First-principles data

DD-PBE0 on HSE06 geometries run on wurtzite aluminum nitride, boron-yttrium pair (B_Al–Y_Al), charge +1, spin 1/2, about Cs symmetry, nucleus: N with 1 B at 1.46 Å, 2 Al at 1.91 to 1.92 Å and 1 Y at 2.22 Å, 3.31 Å from the atom with the most spin finished: isotropic ¹⁴N hyperfine coupling a = 0.90 MHz, axial ¹⁴N hyperfine coupling b (A∥ = a + 2b) = 1.17 MHz, quadrupole coupling eQVzz/h of ¹⁴N = 1.07 MHz, net spin on the atom (in its Voronoi cell) = 0.019 electrons
r2SCAN on HSE06 geometries run on wurtzite gallium nitride (#186), magnesium-fluorine pair (Mg_Ga–F_i), charge -1, spin 1/2, about Cs symmetry, nucleus: N with 3 Ga at 1.89 to 1.95 Å, with the most spin (remark: in a test radical the isotropic part was over 25% off the all-electron value) finished: isotropic ¹⁴N hyperfine coupling a = 57.7 MHz, axial ¹⁴N hyperfine coupling b (A∥ = a + 2b) = 38.2 MHz
HSE06 run on BN (F-43m), Si on B's site, charge 0, spin 1/2, about C3v symmetry, nucleus: N with 4 B at 1.55 to 1.57 Å, 3.94 Å from the atom with the most spin, mean of 3 alike (remark: this charge is never the stable one; the cell is far too small for this state) finished: isotropic ¹⁴N hyperfine coupling a = 16.6 MHz, axial ¹⁴N hyperfine coupling b (A∥ = a + 2b) = 0.01 MHz, quadrupole coupling eQVzz/h of ¹⁴N = -0.16 MHz, field-gradient asymmetry η = 0.58, net spin on the atom (in its Voronoi cell) = 0.005 electrons, net s spin on the atom (in its PAW sphere) = 0.005 electrons
r2SCAN on HSE06 geometries run on beta-silicon nitride, magnesium-phosphorus pair (Mg_Si–P_Si), charge 0, spin 1/2, about C1 symmetry, nucleus: N with 2 Si at 1.74 Å and 1 Mg at 2.00 Å, with the most spin (remark: in a test radical the isotropic part was over 25% off the all-electron value) finished: isotropic ¹⁴N hyperfine coupling a = 43.0 MHz, axial ¹⁴N hyperfine coupling b (A∥ = a + 2b) = 33.9 MHz